crystal & space group & system & method & result \\
\hline
As$_{2}$CdO$_{6}$ & P$\bar{3}$1m & (10$\bar{1}$1) facet & r2SCAN+rVV10 & semilocal ionisation energy 8.51 eV; semilocal electron affinity 5.43 eV \\
CeCuNi$_{4}$ & P$\bar{6}$m2 & (10$\bar{1}$0) facet & RPBE & adsorption energy of N by RPBE -1.28 eV \\